Calculations on KY3F10 [Fm-3m] with r²SCAN0 yield a static k value of 9.
With r²SCAN+rVV10, we obtain for the (301) surface of Cs4O [I41/amd] a work function Φ of 1.6 eV.
Calculations on BaRh2Zn3 [Cmcm] with r²SCAN yield a computed bandgap of 0.0 eV.
With r²SCAN+rVV10, we obtain for Ag5Pd3 [No. 166] a total magnetic moment per atom of 0.0 μB/atom.
With derived from AMSET without the carriers' screening of phonons (r²SCAN's bands fitted to HSE06's, with spin-orbit coupling), and from the phonons' Boltzmann equation (r²SCAN+rVV10), we obtain for CdMg2Te3 [No. 9] a peak p-type ZT at 600 K with the lattice thermal conductivity scaled from 300 K of 0.236.
Calculations on GaInO4Zn [No. 160] with strained cells' levels (r²SCAN, without spin-orbit coupling) yield a hole deformation potential of 1.9 eV.
With PBEsol, we obtain for AlLiSe4Zn2 [No. 121] (temperature: 300) a κ_lat,c (300 K, BTE, PBEsol) of 9.74 W m-1 K-1.
With HSE06, we obtain for La3AlO6 [R-3] a cell volume per atom of 15 A^3/atom.
Calculations on CdCu2SiTe4 [No. 31] with TASK yield a computed energy difference ΔE_g between the smallest direct and fundamental band gaps in TASK of 0.00 eV.
Calculations on Ba2LuO4 [I4/mmm] with r²SCAN yield a bulk modulus B of 97 GPa.
Calculations on CuAlTeSe [Cc] with an optimally tuned hybrid (PBE-based) yield a tuned fraction of short-range exact exchange of 26.5 % and a spread of the Wannier function used for tuning of 5.03 Å².
Calculations on Mg2SeS [R-3m] (temperature: 300) with r²SCAN+rVV10 yield a κ_L along c at 300 K (r2SCAN-BTE) of 6.01 W m-1 K-1.